DFT results

1. cyclopentadiene dehydrogenation (CpH* → (Cp)* + H*) on W(110): rev-vdW-DF2 (remark: this method missed its lab check) activation energy (Ea) relative to the adsorbed reactant state 0.25 eV, apparent activation barrier, referenced to the gas-phase reactant -2.35 eV
2. surface reaction CH₃CHCHC_ads → CH₂CHCHC_ads + H_ads on single-crystal Ni(111): optB88-vdW//rev-vdW-DF2 (remark: the same calculation in rev-vdW-DF2 missed its lab check) activation energy (Ea) relative to the adsorbed reactant state 0.53 eV
3. the reaction Ti(NH3)I3* → TiI3* + NH3* on N/Ti-terminated TiN(100): RPBE//rev-vdW-DF2 (remark: the saddle has no imaginary mode on a rigid slab) activation energy (Ea) relative to the adsorbed reactant state 0.38 eV
4. reaction SiCl* → Cl* + Si* on Ru/Si-terminated CsCl-type RuSi(110): rev-vdW-DF2 (remark: this method missed its lab check) activation energy (Ea) relative to the adsorbed reactant state 0.82 eV
5. surface reaction Ru(C₂H₅)(CO)_ads → Ru(C₂H₅)_ads + CO_ads over Ru(101̄1): optB88-vdW//rev-vdW-DF2 (remark: the same calculation in rev-vdW-DF2 missed its lab check; the top lies below the separated reactants or products) activation energy (Ea) relative to the adsorbed reactant state -0.03 eV
6. splitting of surface-bound CO₂ into surface-bound CO and one oxygen adatom on the nickel/silicon-terminated (010) face of NiSi (b the shortest axis, c the longest): r2SCAN+rVV10//rev-vdW-DF2 (remark: the same calculation in rev-vdW-DF2 missed its lab check) activation energy (Ea) relative to the adsorbed reactant state 0.64 eV, apparent activation barrier, referenced to the gas-phase reactant -0.67 eV
7. surface reaction C5H5* → cyclo[CCHCHCHCH]* + H* over Ir(111): r2SCAN+rVV10//rev-vdW-DF2 (remark: the same calculation in rev-vdW-DF2 missed its lab check) activation energy (Ea) relative to the adsorbed reactant state 1.15 eV
8. the reaction CH2CCHC(CH2)O* → CH2CCHCCH2* + O* on Mo(111): rev-vdW-DF2 (remark: this method missed its lab check) activation energy (Ea) relative to the adsorbed reactant state 0.88 eV
9. decomposition of SiCl₄* to SiCl₃* + Cl* over silicon-terminated tetragonal MoSi₂(112) with preadsorbed oxygen (12.1 atoms/nm²), 1.24 nm² cell: r2SCAN+rVV10//rev-vdW-DF2 (remark: the same calculation in rev-vdW-DF2 missed its lab check on clean surfaces' barriers; the surface itself rearranges; the layer has a lower arrangement that the search missed; may include a further rebuilding of the surface) activation energy (Ea) relative to the adsorbed reactant state 1.52 eV
10. dissociation of adsorbed CH₃C(O)CC(CH₃)O into adsorbed CH₃CCC(CH₃)O and O on the Al/Ni-terminated NiAl(110) surface: RPBE//rev-vdW-DF2 activation energy (Ea) relative to the adsorbed reactant state 0.99 eV
11. elementary step C₂H₅* + * → C₂H₄* + H* on NbSi₂(101̄2) with Si termination: RPBE//rev-vdW-DF2 (remark: the barrier may be too low, as DFT didn't follow the whole path) activation energy (Ea) relative to the adsorbed reactant state 1.68 eV
12. the reaction Ti(C2H5)CpCl2* → Ti(C2H4)CpCl2* + H* on Al-terminated Al3Ti(110): rev-vdW-DF2 (remark: this method missed its lab check; a bond is so stretched that an adsorbate may be little more than its pieces; the barrier may be too low, as DFT didn't follow the whole path; the barrier may be far too high, as the path may not begin at the reactant's lowest pose) activation energy (Ea) relative to the adsorbed reactant state 0.88 eV
13. reaction TiCpCl3* → Ti(cyclo[CCHCHCHCH])Cl3* + H* on Al-terminated γ-TiAl(110): rev-vdW-DF2 (remark: this method missed its lab check) activation energy (Ea) relative to the adsorbed reactant state 1.04 eV, apparent activation barrier, referenced to the gas-phase reactant 0.12 eV
14. reaction Sc(Me-amd)3* → Sc(CH3NC(CH3)NCH2)(Me-amd)2* + H* on Al/Sc-terminated Al3Sc(111), Me-amd: N,N'-dimethylacetamidinate: r2SCAN+rVV10//rev-vdW-DF2 (remark: the same calculation in rev-vdW-DF2 missed its lab check) activation energy (Ea) relative to the adsorbed reactant state 1.01 eV, apparent activation barrier, referenced to the gas-phase reactant -1.73 eV
15. surface reaction CH₃C(CH₂)CH₃_ads → CH₃C(CH₂)CH₂_ads + H_ads on single-crystal Cu(111): optB88-vdW//rev-vdW-DF2 (remark: the same calculation in rev-vdW-DF2 missed its lab check) activation energy (Ea) relative to the adsorbed reactant state 1.19 eV, apparent activation barrier, referenced to the gas-phase reactant 0.59 eV
16. elementary step SiBrN(CH₃)₂* + * → SiN(CH₃)₂* + Br* on Mo₃Si(110) with Si termination: optB88-vdW//rev-vdW-DF2 (remark: the same calculation in rev-vdW-DF2 missed its lab check) activation energy (Ea) relative to the adsorbed reactant state 0.42 eV
17. B2(a) → 2 B(a) step on an Al₃Ta(110) slab with Al termination: rev-vdW-DF2 (remark: this method missed its lab check) activation energy (Ea) relative to the adsorbed reactant state 2.14 eV
18. H elimination from cyclo[CH₂CHCHCHCHCH]* to give C₆H₆* and H* on the (111) facet of Rh: rev-vdW-DF2 (remark: this method missed its lab check) activation energy (Ea) relative to the adsorbed reactant state 0.34 eV
19. breakup of surface-bound CNH₂ into adsorbed NH₂ and a C adatom on the Si-terminated (011) face of PtSi (unit cell edges b < a < c): optB88-vdW//rev-vdW-DF2 (remark: the same calculation in rev-vdW-DF2 missed its lab check; the surface itself rearranges; a much lower path may exist) activation energy (Ea) relative to the adsorbed reactant state 1.70 eV
20. reaction AlH(hfac)* → AlH* + hfac* on Al-terminated θ-CuAl2(001), hfac: hexafluoroacetylacetonate: rev-vdW-DF2 (remark: this method missed its lab check; the barrier may be too low, as DFT didn't follow the whole path; DFT didn't follow the whole path) activation energy (Ea) relative to the adsorbed reactant state 1.29 eV
21. the reaction CHCHCHC* → CHCHC* + CH* on Co/Si-terminated CoSi(100): r2SCAN+rVV10//rev-vdW-DF2 (remark: the same calculation in rev-vdW-DF2 missed its lab check; the slab's lower magnetic state isn't used) activation energy (Ea) relative to the adsorbed reactant state 1.53 eV
22. reaction Ta((CH3)3CNH)(NH2)* → Ta((CH3)3CN)(NH2)* + H* on N-terminated ε-TaN(10-11): r2SCAN+rVV10//rev-vdW-DF2 (remark: the same calculation in rev-vdW-DF2 missed its lab check; the barrier may be too low, as DFT didn't follow the whole path) activation energy (Ea) relative to the adsorbed reactant state 0.70 eV
23. W–Br bond cleavage in adsorbed WBr, leaving W* and Br*, on tetragonal WSi₂(112) with Si termination: RPBE//rev-vdW-DF2 activation energy (Ea) relative to the adsorbed reactant state 1.29 eV
24. the reaction Mo(C6H6)* → Mo(cyclo[CCHCHCHCHCH])* + H* on Mo/N-terminated β-Mo2N(001): rev-vdW-DF2 (remark: this method missed its lab check) activation energy (Ea) relative to the adsorbed reactant state 0.73 eV